transition-state theory on HSE06-D3(BJ)//r2SCAN+rVV10 with a ωB97M-V cluster correction gives the reaction SiHCl3(g) → SiHCl2* + Cl* (dissociative adsorption; SiHCl2 goes to the Ge atom and Cl to the Si atom) at two bonded surface atoms (bare Si and bare Ge) on otherwise H-covered Si(110) (1.25 nm² cell) (remark: r2SCAN+rVV10 missed its lab check on barriers) a common logarithm of the rate constant in s⁻¹ for the adsorbed reactant to cross the barrier at 800 °C of 10.1 and a common logarithm of the rate constant in s⁻¹ for the adsorbed reactant to cross the barrier at 1000 °C of 10.3. transition-state theory on rev-vdW-DF2//r2SCAN+rVV10 gives the etch step (*Si)2(*SiH)SnF + HF(g) + H2O(g) → (*Si)2SnF2 + *SiH2 + H2O(g) (HF breaking the Sn-Si dimer bond, with H2O as the proton's relay; Sn in place of the reacting Si atom) on Si(100)(2×1) with two H atoms per dimer (one on each Si) (1.18 nm² cell) (remark: r2SCAN+rVV10 missed its lab check on barriers) a log10 of the rate constant in s⁻¹ for passage from the adsorbed state through the TS at 25 °C of -7.1, a log10 of the rate constant in s⁻¹ for passage from the adsorbed state through the TS at 250 °C of 1.1 and a log10 of the rate constant in s⁻¹ for passage from the adsorbed state through the TS at 600 °C of 5.5. transition-state theory on HSE06-D3(BJ)//r2SCAN+rVV10 predicts that the reaction H* + H* → H2(g) (recombinative desorption) at two top atoms that surface each other across a trough (Ga-H and As-H) on otherwise clean GaAs(110) (1.35 nm² cell) (remark: r2SCAN+rVV10 missed its lab check on barriers) has a decadic logarithm of the kinetic constant for passing over the barrier, k in s⁻¹, at 400 °C of 8.0, a decadic logarithm of the kinetic constant for passing over the barrier, k in s⁻¹, at 550 °C of 8.9 and a decadic logarithm of the kinetic constant for passing over the barrier, k in s⁻¹, at 700 °C of 9.6. transition-state theory on rev-vdW-DF2//r2SCAN+rVV10 gives the etch step (*O)3SiCl + HF(g) + H2O(g) → (*O)3SiF + HCl(g) + H2O(g) (HF replacing Cl, with H2O as the proton's relay) on α-cristobalite SiO2(101) with 4.9 single silanols per nm² (1.63 nm² cell) (remark: r2SCAN+rVV10 missed its lab check on barriers) a log10 of the rate constant in s⁻¹ for passage from the adsorbed state through the TS at 25 °C of -6.4, a log10 of the rate constant in s⁻¹ for passage from the adsorbed state through the TS at 250 °C of 1.1 and a log10 of the rate constant in s⁻¹ for passage from the adsorbed state through the TS at 600 °C of 5.1. transition-state theory on HSE06-D3(BJ)//r2SCAN+rVV10 predicts that the reaction O-H* + MoF6 → O-MoF5* + HF (first ligand exchange) on hydroxylated α-Al2O3(0001), with 15.3 bridging OH per nm² (1.37 nm² cell) (remark: r2SCAN+rVV10 missed its lab check on barriers) has a log10 k_int (k_int in s⁻¹, from an intermediate) at 100 °C of 11.8. transition-state theory on r2SCAN+rVV10 predicts that the reaction H* + H* → H2(g) (recombinative desorption) at the two atoms of one dimer (Ge-H and Sn-H) on otherwise Cl-covered Ge(001)-2×1 (2.56 nm² cell) (remark: this method missed its lab check on barriers; the surface rearranged as it relaxed) has a decadic logarithm of the kinetic constant for passing over the barrier, k in s⁻¹, at 300 °C of -1.3, a decadic logarithm of the kinetic constant for passing over the barrier, k in s⁻¹, at 400 °C of 1.0 and a decadic logarithm of the kinetic constant for passing over the barrier, k in s⁻¹, at 500 °C of 2.6. transition-state theory on RPBE//r2SCAN+rVV10 gives the reaction H* + H* → H2(g) (recombinative desorption) at neighbouring atoms of two dimers in one row (Si-H and Si-H) on otherwise clean Si(001) 2×1 surface with one As atom in the nearest equivalent outermost-layer site not bonded to the site (2.36 nm² cell) (remark: r2SCAN+rVV10 missed its lab check on barriers; a bare dimer is flat rather than buckled in some state) a decadic logarithm of the kinetic constant for passing over the barrier, k in s⁻¹, at 400 °C of -1.3, a decadic logarithm of the kinetic constant for passing over the barrier, k in s⁻¹, at 600 °C of 2.3, a decadic logarithm of the kinetic constant for passing over the barrier, k in s⁻¹, at 800 °C of 4.5 and a decadic logarithm of the kinetic constant for passing over the barrier, k in s⁻¹, at 1000 °C of 6.0. transition-state theory on r2SCAN+rVV10 predicts that the etch step *MoF3 + *F → MoF4(g) (the Mo is an adatom, and takes F from the terrace) on Mo(110) with 0.9 F per nm² on its terrace (1.12 nm² cell) (remark: not checked against measurements; a structure isn't fully relaxed; the path was followed in a higher electronic state; the products lie above the transition state) has a decimal logarithm of the rate constant for surmounting the barrier (s⁻¹) at T = 25 °C of 4.7, a decimal logarithm of the rate constant for surmounting the barrier (s⁻¹) at T = 250 °C of 8.1 and a decimal logarithm of the rate constant for surmounting the barrier (s⁻¹) at T = 600 °C of 9.9. transition-state theory on r2SCAN+rVV10 predicts that the ligand transfer F* + AlCl(CH3)2 → CH3* + AlFCl(CH3), which hands CH3 to a top Al atom (originally bonded to 4 F and 2 O) on amorphous AlOF (1.39 nm² cell) (remark: this method missed its lab check on barriers; a higher saddle may lie on the way; a lower path may exist; one site of one small amorphous model; other bonds change too; the barrier may be largely the molecule's release from another site; the products lie above the transition state; the starting site has a lower form) has a lg(k/s⁻¹) at 150 °C, reactant already adsorbed of -11.8, a lg(k/s⁻¹) at 250 °C, reactant already adsorbed of -7.3 and a lg(k/s⁻¹) at 350 °C, reactant already adsorbed of -4.3. transition-state theory on r2SCAN+rVV10 gives the reaction Si2H6(g) → SiH3* + SiH3* (dissociative adsorption) at the two atoms of one dimer (bare Si and bare Si) on Si₀.₇₅Ge₀.₂₅(001)-(2×1) with H background coverage around the reaction site (2.41 nm² cell) (remark: this method missed its lab check on barriers; one random arrangement of the alloy) a common logarithm of the rate constant in s⁻¹ for the adsorbed reactant to cross the barrier at 800 °C of 10.2 and a common logarithm of the rate constant in s⁻¹ for the adsorbed reactant to cross the barrier at 1000 °C of 10.5. transition-state theory on rev-vdW-DF2//r2SCAN+rVV10 predicts that the reaction P (adatom) + As (top layer) → P (top layer) + As (adatom) (an adatom's exchange into the top layer) on clean GaAs(110) (1.35 nm² cell) (remark: not checked against measurements; a lower path may exist) has a decadic logarithm of the kinetic constant for passing over the barrier, k in s⁻¹, at 400 °C of 8.2, a decadic logarithm of the kinetic constant for passing over the barrier, k in s⁻¹, at 550 °C of 8.9 and a decadic logarithm of the kinetic constant for passing over the barrier, k in s⁻¹, at 700 °C of 9.5. transition-state theory on r2SCAN+rVV10 gives the reaction Ga (adatom) + Si (top layer) → Ga (top layer) + Si (adatom) (an adatom's exchange into the top layer) on adsorbate-free Si(001)-(2×1) strained biaxially by −3.0% in the surface plane (2.22 nm² cell) (remark: not checked against measurements; a bare dimer is flat rather than buckled in some state; a structure isn't fully relaxed) a decadic logarithm of the kinetic constant for passing over the barrier, k in s⁻¹, at 400 °C of 3.2, a decadic logarithm of the kinetic constant for passing over the barrier, k in s⁻¹, at 600 °C of 5.4, a decadic logarithm of the kinetic constant for passing over the barrier, k in s⁻¹, at 800 °C of 6.8 and a decadic logarithm of the kinetic constant for passing over the barrier, k in s⁻¹, at 1000 °C of 7.8. transition-state theory on ωB97M-V//r2SCAN+rVV10 predicts that the reaction N-H* + SiMe3(NMe2) → N-SiMe2(NMe2)* + CH4 (first ligand exchange) on β-Si₃N₄(0001) substrate with reactive-site densities of 6.0 NH₂/nm² and 6.0 NH/nm² (1.50 nm² cell) (remark: r2SCAN+rVV10 missed its lab check on barriers) has a common logarithm of the rate constant in s⁻¹ for the adsorbed reactant to cross the barrier at 100 °C of -22.0, a common logarithm of the rate constant in s⁻¹ for the adsorbed reactant to cross the barrier at 200 °C of -15.1, a common logarithm of the rate constant in s⁻¹ for the adsorbed reactant to cross the barrier at 300 °C of -10.6 and a common logarithm of the rate constant in s⁻¹ for the adsorbed reactant to cross the barrier at 400 °C of -7.5. transition-state theory on rev-vdW-DF2//r2SCAN+rVV10 predicts that the etch step *WOF2 + *F → WOF3(g) (the W is an adatom, and takes F from the terrace) on (110) surface of tungsten carrying 8.0 F per nm² on the terrace (1.13 nm² cell) (remark: not checked against measurements; a higher saddle may lie on the way; the products lie above the transition state; the saddle may be that of another motion) has a decimal logarithm of the rate constant for surmounting the barrier (s⁻¹) at T = 25 °C of 3.8, a decimal logarithm of the rate constant for surmounting the barrier (s⁻¹) at T = 250 °C of 8.0 and a decimal logarithm of the rate constant for surmounting the barrier (s⁻¹) at T = 600 °C of 10.3. transition-state theory on ωB97M-V//r2SCAN+rVV10 predicts that the reaction OH* + EtSH → SEt* + H2O (surface group's replacement) on hydroxylated anatase TiO2(001), with 4.7 terminal OH per nm² (1.28 nm² cell) (remark: not checked against measurements; the barrier may be largely the molecule's release from another site; the products lie above the transition state) has a common logarithm of the rate constant in s⁻¹ for the adsorbed reactant to cross the barrier at 300 °C of 5.0 and a common logarithm of the rate constant in s⁻¹ for the adsorbed reactant to cross the barrier at 400 °C of 6.2. transition-state theory on RPBE//r2SCAN+rVV10 predicts that the reaction O-HfCl3* + H2O → O-HfCl2(OH)* + HCl (co-reactant's ligand exchange; following O-H* + HfCl4 → O-HfCl3* + HCl; the grafted Hf is bonded to two O and one OH of the surface) on monoclinic ZrO₂(001) ALD starting surface with 7.5 bridging hydroxyls (OH) per nm² (1.07 nm² cell) (remark: r2SCAN+rVV10 missed its lab check on barriers; a higher saddle may lie on the way; a lower path may exist; other bonds change too; the barrier may be largely the molecule's release from another site; the products lie above the transition state) has a common logarithm of the rate constant in s⁻¹ for the adsorbed reactant to cross the barrier at 400 °C of 2.8. transition-state theory on rev-vdW-DF2//r2SCAN+rVV10 predicts that the reaction N2H4(g) → N2H3* + H* (dissociative adsorption; N2H3 goes to the Al atom and H to the N atom) at two bonded surface atoms (bare Al and bare N) on bare AlN(101̄0) surface (1.23 nm² cell) (remark: r2SCAN+rVV10 missed its lab check on barriers) has a common logarithm of the rate constant in s⁻¹ for the adsorbed reactant to cross the barrier at 1100 °C of 11.6, a common logarithm of the rate constant in s⁻¹ for the adsorbed reactant to cross the barrier at 1350 °C of 11.9 and a common logarithm of the rate constant in s⁻¹ for the adsorbed reactant to cross the barrier at 1600 °C of 12.0. transition-state theory on rev-vdW-DF2//r2SCAN+rVV10 gives the reaction SiH3* → SiH* + H2(g) (elimination from an adsorbed fragment; the group's H leaves with one of its own H atoms) at the two atoms of one dimer (Ge-SiH3 and Ge-H) on otherwise H-covered Ge(001)-2×1 (2.56 nm² cell) (remark: not checked against measurements) a decadic logarithm of the kinetic constant for passing over the barrier, k in s⁻¹, at 300 °C of -3.9, a decadic logarithm of the kinetic constant for passing over the barrier, k in s⁻¹, at 400 °C of -1.3 and a decadic logarithm of the kinetic constant for passing over the barrier, k in s⁻¹, at 500 °C of 0.6. transition-state theory on r2SCAN+rVV10 predicts that the reaction O-AlEt2* + H2O → O-AlEt(OH)* + C2H6 (co-reactant's ligand exchange; following O-H* + AlEt3 → O-AlEt2* + C2H6; the grafted Al is bonded to one O and one OH of the surface) on amorphous InGaZnO4 with 6.9 OH per nm² (1.16 nm² cell) (remark: this method missed its lab check on barriers; one patch of a glass that a learned potential made; the reference surface relaxed to a lower form) has a common logarithm of the rate constant in s⁻¹ for the adsorbed reactant to cross the barrier at 300 °C of 6.9 and a common logarithm of the rate constant in s⁻¹ for the adsorbed reactant to cross the barrier at 400 °C of 7.7. transition-state theory on rev-vdW-DF2//r2SCAN+rVV10 predicts that the reaction H* + H* → H2(g) (recombinative desorption) at neighbouring atoms of two dimers in one row (Si-H and Si-H) on otherwise clean Si(001) 2×1 surface with one Sn atom in the nearest equivalent outermost-layer site not bonded to the site (2.36 nm² cell) (remark: r2SCAN+rVV10 missed its lab check on barriers; a bare dimer is flat rather than buckled in some state) has a decadic logarithm of the kinetic constant for passing over the barrier, k in s⁻¹, at 400 °C of -0.5, a decadic logarithm of the kinetic constant for passing over the barrier, k in s⁻¹, at 600 °C of 2.9, a decadic logarithm of the kinetic constant for passing over the barrier, k in s⁻¹, at 800 °C of 5.0 and a decadic logarithm of the kinetic constant for passing over the barrier, k in s⁻¹, at 1000 °C of 6.5. transition-state theory on RPBE//r2SCAN+rVV10 gives the reaction H* + H* → H2(g) (recombinative desorption) at neighbouring atoms of two dimers in one row (Ge-H and Ge-H) on H-covered Ge(001)-2×1, with one P atom as the first atom's partner in its dimer (no H on P, 2.56 nm² cell) (remark: r2SCAN+rVV10 missed its lab check on barriers) a decadic logarithm of the kinetic constant for passing over the barrier, k in s⁻¹, at 300 °C of 1.5, a decadic logarithm of the kinetic constant for passing over the barrier, k in s⁻¹, at 400 °C of 3.3 and a decadic logarithm of the kinetic constant for passing over the barrier, k in s⁻¹, at 500 °C of 4.6. transition-state theory on RPBE//r2SCAN+rVV10 gives the reaction MoO2Cl* → MoO2* + Cl* (further dissociation; following MoO2Cl2 → MoO2Cl* + Cl*; the grafted Mo is bonded to three Rh of the surface) on bare Rh(111) (0.99 nm² cell) (remark: not checked against measurements; its electronic state is in doubt; r2SCAN+rVV10's magnetism here may be an artefact) a decadic logarithm of the kinetic constant for passing over the barrier, k in s⁻¹, at 100 °C of 3.7, a decadic logarithm of the kinetic constant for passing over the barrier, k in s⁻¹, at 200 °C of 5.6, a decadic logarithm of the kinetic constant for passing over the barrier, k in s⁻¹, at 300 °C of 6.8 and a decadic logarithm of the kinetic constant for passing over the barrier, k in s⁻¹, at 400 °C of 7.7.